{"formula": "K3Ag3Bi2", "sg": "R-3m", "xc": "DFT (PBEsol)", "elastic stiffness constant C33 [GPa]": 37.55, "elastic stiffness constant C44 [GPa]": 10.97, "Voigt-Reuss-Hill Poisson ratio ν_VRH": 0.279, "longitudinal wave velocity of the polycrystalline aggregate [km s⁻¹]": 2.449, "isotropic aggregate VS [km s⁻¹]": 1.357, "θD^el [K]": 143.5}